Calculated properties

SrCaZn (P4/nmm) / MS1 / electronic density of states near the Fermi level (within about 0.2 eV) 1.066 states/eV per atom
SnTi$_3$Zn$_2$ (P4/mmm, No. 123), on the lattice of Ti3Zn2Ga / HSEsol / electronic density of states near the Fermi level (within about 0.2 eV) 0.553 states/eV per atom
TiWCN (Pmn21) / LAK / electronic density of states near the Fermi level (within about 0.2 eV) 0.743 states/eV per atom
Pt$_2$Se$_6$Ti (P$\bar{3}$m1, No. 164), at 4 GPa / rVV10 / electronic density of states near the Fermi level (within about 0.2 eV) 0.303 states/eV per atom
Hg$_4$S$_3$Se (I4/mmm, No. 139), on the lattice of Cd4S3Se / mBEEF / electronic density of states near the Fermi level (within about 0.2 eV) 0.449 states/eV per atom
Ge$_2$Ni$_2$PdV (P4mm, No. 99) / HSE06 / electronic density of states near the Fermi level (within about 0.2 eV) 0.468 states/eV per atom
SrAlLaIn (P4mm) / LAK / electronic density of states near the Fermi level (within about 0.2 eV) 0.567 states/eV per atom
GeNiPd (P4/nmm, No. 129), +1.5% uniaxial strain along [110], other dimensions held / TASK / electronic density of states near the Fermi level (within about 0.2 eV) 0.157 states/eV per atom
Al$_2$AuZr (P4/mmm, No. 123) / GGA-PBEsol / electronic density of states near the Fermi level (within about 0.2 eV) 0.397 states/eV per atom / Fermi-surface average of v$_F$ 6.104 10⁵ m/s / G$_{VRH}$ 68.62 GPa / modulus of elasticity (Hill average) 174.9 GPa / single-crystal elastic constant C11 209.5 GPa / single-crystal elastic constant C12 103.2 GPa
Cr$_5$V$_3$ (P4/mmm, No. 123) / mBEEF / electronic density of states near the Fermi level (within about 0.2 eV) 0.590 states/eV per atom
Li$_3$Zn (P6$_3$/mmc, No. 194) / LDA / electronic density of states near the Fermi level (within about 0.2 eV) 0.386 states/eV per atom
Co$_2$Sn$_2$Sr (I4/mmm, No. 139) / r²SCAN-L / electronic density of states near the Fermi level (within about 0.2 eV) 0.672 states/eV per atom
C$_2$TaTi$_3$ (Pm, No. 6), on the lattice of HfTi3C2 / HSEsol / electronic density of states near the Fermi level (within about 0.2 eV) 0.544 states/eV per atom
AlAs$_2$B$_3$P$_2$ (R3m, No. 160) / HSE06 / electronic density of states near the Fermi level (within about 0.2 eV) 0.061 states/eV per atom
B$_4$Ni (R$\bar{3}$m, No. 166) / HSE06 / electronic density of states near the Fermi level (within about 0.2 eV) 0.102 states/eV per atom
CuIrSc$_2$ (Fm$\bar{3}$m, No. 225) / HSEsol / electronic density of states near the Fermi level (within about 0.2 eV) 0.408 states/eV per atom / Fermi-surface average of v$_F$ 6.360 10⁵ m/s
PdSi$_3$Ti$_4$ (P4/mmm, No. 123) / r²SCAN+SOC / electronic density of states near the Fermi level (within about 0.2 eV) 0.647 states/eV per atom
AlHfInY (P4mm, No. 99) / r²SCAN / electronic density of states near the Fermi level (within about 0.2 eV) 0.815 states/eV per atom
AgCuGa$_2$ (Pmm2, No. 25) / HSE06 / electronic density of states near the Fermi level (within about 0.2 eV) 0.212 states/eV per atom / Fermi-surface average of v$_F$ 9.979 10⁵ m/s
Sb$_2$Sc$_3$Se (P$\bar{3}$m1, No. 164) / GGA-PBEsol / electronic density of states near the Fermi level (within about 0.2 eV) 0.355 states/eV per atom / G$_{VRH}$ 44.04 GPa / modulus of elasticity (Hill average) 110.9 GPa / single-crystal elastic constant C11 128.6 GPa / single-crystal elastic constant C12 40.32 GPa / single-crystal elastic constant C13 58.36 GPa
Bi$_2$Fe (Pnnm, No. 58) / BEEF-vdW / electronic density of states near the Fermi level (within about 0.2 eV) 0.817 states/eV per atom / spin polarization near E$_F$ -32.86 % / max. atomic spin moment m$_s$ 1.938 Bohr magnetons
Sc2Ni2Ga (Immm), on the lattice of Sc2Ni2Si / vdW-DF2 (remark: doubtful: the average over energy may be far from the value at the Fermi level itself, and can even change the other way) / electronic density of states near the Fermi level (within about 0.2 eV) 0.896 states/eV per atom
AgGaPt$_2$ (P4/mmm, No. 123) / LAK / electronic density of states near the Fermi level (within about 0.2 eV) 0.216 states/eV per atom / Fermi-surface average of v$_F$ 11.13 10⁵ m/s
AsMg$_2$Ni$_3$ (R$\bar{3}$m, No. 166) / HSE06 / electronic density of states near the Fermi level (within about 0.2 eV) 0.409 states/eV per atom